First-principles data

Crystal & Space group & Theory & Energy of formation [eV per atom] \\
\hline
CoZn₃ & I4/mmm, no. 139 & r2SCAN & -0.03 \\
Cu₂KSe₄Ta & Ama2, no. 40 & r2SCAN+rVV10 & -0.83 \\
KSc2F7 & Cmmm & r2SCAN & -4.06 \\
stannite copper cadmium tin sulfide & I-42m, no. 121 & r2SCAN & -0.53 \\